First-principles data

r2SCAN meta-GGA predicts that a Ga atom (bonded to 4 O; 3.47 Å from the defect) at an O vacancy holding two H (charge 0; as two H on metals; the missing O was bonded to 2 In, 1 Ga and 1 Zn; nearest metals In at 1.6 Å, Ga at 1.8 Å, Zn at 2.7 Å, In at 3.3 Å and Ga at 3.8 Å) in amorphous In-Ga-Zn oxide (In:Ga:Zn = 1:3:2) (remark: such values missed their lab check; a learned potential made the glass; the structure isn't a minimum in HSE06; includes a lasting rearrangement of the glass; the sign means little, as η is near 1) has a quadrupole coupling C_Q of ⁷¹Ga of -11.2 MHz and a field-gradient asymmetry η of 0.92.
rev-vdW-DF2//r2SCAN+rVV10 predicts that the etch step (*Si)2(*SiH)SiF + F(g) → (*Si)2SiF2 + *SiH• (F• breaking the Si-Si dimer bond) on Si(100)-(2×1):H with one H on each dimer atom (1.18 nm^2 surface supercell) (remark: not checked against measurements) has a reaction energy (from the separated reactants to the product) of -4.12 eV.
transition-state theory on rev-vdW-DF2//r2SCAN+rVV10 predicts that the reaction [I]* + HfCl4 → Cl* + [I]HfCl3 at a full inhibitor layer of iodoethane (bound by EtI → C2H5* + I*; 2.7 per nm²) on bare Cu(111) (1.48 nm² cell, gas at 10 Pa) (remark: not checked against measurements; from a constrained structure, not a true saddle; the products lie above the transition state; the top may be a constrained point on the way into the layer; with estimated vibrations) has a Arrhenius activation energy of the reaction from the adsorbed state (250 °C) of 0.22 eV, a log10 of the rate constant of the reaction from the adsorbed state in s⁻¹ (250 °C) of 10.3 and a log10 of the reaction probability per collision (250 °C) of -8.8.
HISS predicts that a Si dangling bond backed by two O and one Si near the SiO2/Si(110) interface (1.4 Å into the amorphous SiO2 from interface 1, total charge 0, reaction: Si• + HF → Si-F + H) (remark: one path at one site in one model; the released atom ends up bonded, not free; more than one step, with one saddle converged; not checked against measurements) has an energy of the transition state relative to the neutral dangling bond alone and HF in the gas of 0.31 eV.